Simulation summary

compound, symmetry, system, functional, remark, result
Cu4Zr7S16, No. 160, "point defect Zr_{Cu}, crystallographic site 3a located at 0, 0, 0.29", HSE06 hybrid DFT, further charges may be stable, (3+/2+) level relative to the valence band maximum 1.02 eV; (3+/2+) level's depth below the conduction band minimum 0.07 eV; (2+/+) level relative to the valence band maximum 1.06 eV; (2+/+) level's depth below the conduction band minimum 0.03 eV; (+/0) level relative to the valence band maximum 1.09 eV; donor ionization energy (+/0) 0.00 eV
CuMoO4-III, -, -, r2SCAN meta-GGA, -, dNN(Mo–O) 1.76 Å; dNN(Cu–O) 1.93 Å
Sr2YTaO6, No. 14, point defect Ni_{Ta}, HSE06 hybrid DFT, further charges may be stable, (2+/-) level relative to the valence band maximum 0.91 eV; (2+/-) level's depth below the conduction band minimum 4.57 eV; (-/2-) level relative to the valence band maximum 2.34 eV; (-/2-) level's depth below the conduction band minimum 3.13 eV; (2-/3-) level relative to the valence band maximum 2.62 eV; (2-/3-) level's depth below the conduction band minimum 2.86 eV
As2SeS2, P21/c, "(101) surface, ending in AsSeS over As2S2", r²SCAN+rVV10, -, "surface relaxation Δz of the outer Se atoms (relative to the slab center, outward positive) -0.26 Å; surface relaxation Δz of the outer As atoms (relative to the slab center, outward positive) 0.31 Å; surface relaxation Δz of the outer S atoms (relative to the slab center, outward positive) 1.13 Å"
ordered Ga0.5Al0.5F3, No. 148, point defect H_{i}, r²SCAN with HSE06 band edges, -, (+/-) level relative to the valence band maximum 6.82 eV; (+/-) level's depth below the conduction band minimum 2.10 eV
SrB4S7, Pmn21, "(100) surface, ending in BS2 over S, from the bulk band edges", r2SCAN meta-GGA, -, E_vac − E_VBM 6.22 eV
Sr2Bi2O2Se3, No. 12, "point defect F_{O}, optimal growth conditions for forming the defect", r²SCAN with HSE06 band edges, -, formation energy for EF in the middle of the band gap 0.53 eV
Ba2GeO4, No. 14, point defect O_{i}, DD-RSH-CAM, -, (-/2-) level relative to the valence band maximum 3.93 eV; (-/2-) level's depth below the conduction band minimum 3.63 eV
Cs2Li2GeO4, P-1, "(101) surface, ending in Li over 2 Cs", r2SCAN meta-GGA, -, specific surface energy 0.31 J m-2
antiperovskite Fe3SnC, -, "(1 1 0) surface, terminated by half a layer of Fe over FeSnC", r2SCAN meta-GGA, -, local magnetic moment of the topmost Fe atoms 2.50 μ_B
La3Ni3Zn, Cmcm, dilute Ga solute, r2SCAN meta-GGA, it replaces Zn; with a chemical potential of -0.55 eV for the replaced atom, impurity solution energy relative to its pure element -1.20 eV
Sr6TiO8, No. 225, "point defect V_{Ti}, optimal growth conditions for forming the defect", r²SCAN with HSE06 band edges, -, formation energy for EF in the middle of the band gap 1.64 eV
Ba2AgAu3Zn4, No. 115, "(1 1 2) surface, terminated by AuZn over Ba2AgAuZn2", r2SCAN meta-GGA, -, vacuum work function 3.08 eV
ordered Mg0.2Hg0.8Te, No. 119, "(1110) surface, terminated by MgHg4Te5 over MgHg4Te5", r²SCAN+rVV10, -, specific surface energy 0.30 J m-2
ordered K1.5Na0.5ThO3, No. 15, self-localized hole, r2SCAN meta-GGA, -, energy gain of the trapped state over the delocalized state 0.57 eV; height of the level above the top of the valence band 1.42 eV; structural distortion energy ΔE_dist 0.85 eV
BaAg2SiSe4, No. 121, "(0 0 1) surface, terminated by half a layer of Ag over 2 Se", r²SCAN+rVV10, -, specific surface energy 0.46 J m-2
Rb2AgVS4, No. 70, "(0 1 0) surface, terminated by 2 S over Rb2AgV", r²SCAN+rVV10, -, offset of occupied surface levels above the VB edge 0.51 eV; depth of empty surface states below the conduction band minimum 0.13 eV; direction-averaged surface stress (tensile positive) -0.2 N/m
Y2Ti3Si4, P21/c, "(001) surface, ending in half a plane of Ti over Y", r2SCAN meta-GGA, -, "surface relaxation Δz of the outer Ti atoms (relative to the slab center, outward positive) -0.21 Å"
rock-salt SnAs, Fm-3m, "(110) surface, ending in half a plane of SnAs over SnAs", r2SCAN meta-GGA, -, direction-averaged surface stress (tensile positive) 0.7 N/m
Ca3Ge2P4, No. 14, self-localized hole, r2SCAN meta-GGA, no self-trapped carrier was found, energy gain of the trapped state over the delocalized state 0.00 eV
spinel ZnGa2O4, Fd-3m, -, r2SCAN meta-GGA, -, calculated Eg^dir 3.42 eV
ScPt2Si, No. 63, "(0 0 1) surface, terminated by half a layer of ScSi over Pt", r2SCAN meta-GGA, -, direction-averaged surface stress (tensile positive) 1.3 N/m
CuMnTe4, No. 10, "(1 0 -1) surface, terminated by Te over Mn", r²SCAN+rVV10, -, vacuum work function 5.39 eV
rhombohedral YOF, No. 166, "silver interstitial migration, +1 charge state", HSE06 hybrid DFT, -, barrier to long-range migration in three dimensions 2.73 eV
ordered Hf0.875Zr0.125O2, No. 1, "point defect V_{O}, crystallographic site 1a located at 0.19, 0.55, 0.4", r²SCAN with HSE06 band edges, further charges may be stable, ZPL energy for hole capture by the +1 charge state 3.53 eV; relaxation energy for hole capture in charge state +1 1.07 eV; avg. phonon energy (h⁺ capture at q = +1) 51 meV; lower-bound estimate of the Huang–Rhys parameter S for hole trapping in charge state +1 21.1; classical activation energy for non-radiative capture of a hole by the defect with charge +1 1.43 eV; PL peak position for radiative hole capture by the +1 charge state 2.46 eV
dolomite-type CaSn(BO3)2, -, "(10-14) surface, terminated by O over O and B", r2SCAN meta-GGA, -, specific surface energy 0.95 J m-2
K2UO4, No. 139, "point defect V_{K}, optimal growth conditions for forming the defect", r²SCAN with HSE06 band edges, -, formation energy in the +1 charge state with the Fermi level at the valence band maximum 1.69 eV; formation energy in the 0 charge state with the Fermi level at the valence band maximum 2.02 eV; formation energy in the -1 charge state with the Fermi level at the valence band maximum 2.72 eV
alpha-quartz SiO2, -, Mg_{Si}–N_{O} complex, HSE06 hybrid DFT, Mg_Si–N_O can rearrange into a lower defect; the host may rearrange around Mg_Si(+1); a lower state of Mg_Si(+1) may be missing, complex binding energy (energy cost of separating the pair) for Mg_{Si}^{+} + N_{O}^{+} → (Mg_{Si}–N_{O})^{2+} 4.66 eV
La3BeAlS7, No. 173, point defect Li_{Be}, r²SCAN with HSE06 band edges, -, 300 K emission peak width (FWHM) for capture of a CBM electron by the 0 charge state 0.48 eV
Cu2MgO4, No. 88, "point defect V_{Cu}, chemical potentials set by the host's decomposition products", r²SCAN with HSE06 band edges, further charges may be stable, formation energy for EF in the middle of the band gap 1.80 eV
Ag7AsS6, P213, "neutral S vacancy, site 12b at 0.13 0.12 0.86, S-rich", r2SCAN meta-GGA, -, formation energy before relaxation 1.36 eV; change in total magnetic moment 0.0 μ_B
pyrite CoS2, -, "(1 1 0) surface, terminated by S over Co2S2", r2SCAN meta-GGA, -, "surface relaxation Δz of the outer S atoms (relative to the slab center, outward positive) -0.21 Å"